Simulation summary

Compound & Symmetry & Case & Functional & Remark & Result \\
\hline
diamond cubic Si & - & $\mathrm{Pt_{Si}}$-$\mathrm{S_{Si}}$ associate, charge +1, spin 1/2, about C1 symmetry, nucleus: Si with 4 Si at 2.35 to 2.37 Å, 5.92 Å from the atom with the most spin & PBEsol on HSE06 geometries & the isotropic part lacks core polarization & isotropic part of the ²⁹Si hyperfine tensor -23.4 MHz; anisotropic ²⁹Si hyperfine constant b (A∥ = a + 2b) -3.02 MHz \\
AlSb & F$\bar{4}$3m & Al recoil, PKA coordinated by 4 Sb, 144-atom supercell, 0 K, recoil about 3° off [110] and 38° from the direction to a bonded neighbor, impact parameter 0.2 Å with the Al atom 4.4 Å ahead, single trajectory, PKA energy 11.9 eV & r2SCAN molecular dynamics & - & distance of the primary knock-on atom (PKA) from its initial position at 406.05 fs 7.01 angstrom; distance of the primary knock-on atom (PKA) from its initial position at 610.58 fs 5.86 angstrom; distance of the primary knock-on atom (PKA) from its initial position at 914.6 fs 4.04 angstrom; distance of the primary knock-on atom (PKA) from its initial position at 1367.49 fs 4.07 angstrom \\
monoclinic (P21/c) HfO2 with Ba on 6.25% of the cation sites and compensating vacancies on 3.12% of the O sites & - & clamped to the polar phase's (001) plane at -2% biaxial strain, in its own lowest orientation, one quasi-random Hf30Ba2O62 cell & r2SCAN+rVV10 & the monoclinic phase is strongly distorted & density ρ 9.997 g/cm^3; effective polar phonon frequency ω$_{eff}$ 296 cm-1 \\
amorphous mixed oxide of indium, gallium and zinc in the atomic proportions 1:1:2 & - & O atom (bonded to 1 In and 3 Zn; 3.78 Å from the defect) at an O vacancy holding one H (charge -1; as H on metal; the missing O was bonded to 1 In and 3 Zn; nearest metals Zn at 1.7 Å, In at 1.8 Å, Zn at 2.2 Å, Zn at 2.5 Å and Zn at 3.5 Å) & HSE06 on r2SCAN geometries & such values missed their lab check; a learned potential made the glass; it may ionize in a larger cell; metals trap two of the electrons, and in HSE06 such forms are almost never as stable as charge +1 & C_Q(¹⁷O) 3.02 MHz \\
adsorbed Pd cluster of size n = 5 on an isolated MoS$_2$ monolayer with a 1/16 fraction of S vacancies in its top S plane & - & lowest-lying isomer found, unreacted with the support & PBEsol & the same calculation in r2SCAN+rVV10 missed its lab check; each separated part has a vacancy of its own; the flat form isn't level & binding energy per atom relative to isolated adatoms (positive = bound) -1.16 eV; E$_{detach}$ (one atom to an isolated adatom) -1.32 eV; reaction energy for dissociation into adsorbed fragments of 3 and 2 atoms -0.82 eV \\
amorphous mixed oxide of indium, gallium and zinc in the atomic proportions 2:3:1 & - & Zn atom (bonded to 4 O at 1.92 to 2.11 Å), pristine, quenched model 8 & r2SCAN with semicore states & such values missed their lab check; a learned potential made the glass & ⁶⁷Zn NQCC (C_Q) -25.0 MHz \\
Nb$_2$N & P$\bar{3}$1m & O bound to the N vacancy, most stable of the nonequivalent N vacancy sites & r2SCAN+rVV10 on rescaled r2SCAN geometries & not checked against measurements; includes the vacancy's move to another kind of site & log₁₀(N$_{vac}$/N$_{host}$) for a trapped O fraction of 0.5 at T = 100 °C -23.9; log₁₀(N$_{vac}$/N$_{host}$) for a trapped O fraction of 0.5 at T = 400 °C -13.4; log₁₀(N$_{vac}$/N$_{host}$) for a trapped O fraction of 0.5 at T = 800 °C -8.5 \\
baddeleyite-type HfO$_2$ & - & $\mathrm{N_{O}}$-$\mathrm{S_{O}}$ associate, charge 0, spin 1/2, on the O site with 4 Hf at a mean 2.20 Å and the O site with 3 Hf at a mean 2.08 Å, about C1 symmetry, nucleus: S with 5 Hf at 2.43 to 3.07 Å, 1 N at 2.49 Å and 3 O at 2.62 to 2.72 Å, part of the defect, 2.49 Å from the atom with the most spin & HSE06 & this charge is never the stable one; the isotropic part lacks core polarization & ³³S hfcc a$_{iso}$ 66.8 MHz; ³³S axial hyperfine coupling constant b (where A∥ = a + 2b) 40.9 MHz \\
rutile TiO$_2$ & P4$_2$/mnm & $\mathrm{Re_{Ti}}$ & r2SCAN & the spin is unsure & number of unpaired electrons (q = +3) 0.0; number of unpaired electrons (q = +2) 1; number of unpaired electrons (q = +1) 2; number of unpaired electrons (q = 0) 3; number of unpaired electrons (q = -1) 2; m$_{loc}$(Re), q = +2, PAW-sphere projection 0.80 μ_B \\
BN & F$\bar{4}$3m & $\mathrm{O_{N}}$-$\mathrm{H_{i}}$ associate, charge +1, spin 1/2, about C3v symmetry, nucleus: B with 4 N at 1.55 to 1.59 Å, 2.68 Å from the atom with the most spin, mean of 6 alike & HSE06 & this charge is never the stable one; in a test radical the isotropic part was over 25% off the all-electron value & smallest-magnitude ¹¹B A-tensor principal component 1.40 MHz; middle ¹¹B hyperfine tensor eigenvalue (ordered by magnitude) 1.53 MHz; largest-magnitude principal value of the ¹¹B hyperfine tensor 4.69 MHz; core spin-polarisation contribution to the ¹¹B Fermi contact term -0.18 MHz \\
reaction of H$_2$PO$_4$⁻ with the cyclic Si(OH)$_2$O(SiH$_2$O) cluster in water (strained SiO$_2$ model, breaking the Si–O bond of Si(OH)$_2$-O) & - & 3 additional explicit water molecules, 1 M etchant, associative mechanism & r2SCAN-D4/SMD//B3LYP-D4 & this method missed its lab check & G(reactant complex) − G(separated reactants) at 25 °C -9.1 kJ/mol; Gibbs free energy of the first transition state (Si-O bond formation) relative to the separated reactants at 25 °C -0.6 kJ/mol; Gibbs free energy change for forming the intermediate adduct from the separated reactants at 25 °C -22.3 kJ/mol; Gibbs free energy change ΔG on going from the separated reactants to the second TS (Si–O scission) at 25 °C -12.9 kJ/mol; product-complex free energy at 25 °C, referenced to the free reactants -104.4 kJ/mol \\
amorphous form of In$_2$O$_3$ & - & In atom (bonded to 5 O; 2.57 Å from the defect) at interstitial H (charge +1; as a hydroxyl; nearest metals In at 2.6 Å, In at 2.6 Å, In at 2.6 Å, In at 2.7 Å and In at 2.8 Å) & r2SCAN & not checked against measurements; a learned potential made the glass; without the cell's charged background, about 0.2 eV higher per unit of positive charge; with the core hole its sign may differ & initial-state In 1s core-level binding energy shift relative to the In average in the defect-free film 0.36 eV; initial-state In 1s core-level binding energy shift relative to the same atom in the defect-free structure 0.16 eV \\